GaAs1−xSbx (x = 0.4375)/AlxGa1−xAs (x = 0.6875) heterostructure (substrate: GaAs(001)) / HSE06 + spin-orbit coupling / CBM of the second layer relative to the first layer: 0.0913 eV / VBM of the first layer relative to the second layer: 0.997 eV / computed E_g(first layer): 0.866 eV / computed E_g(second layer): 1.95 eV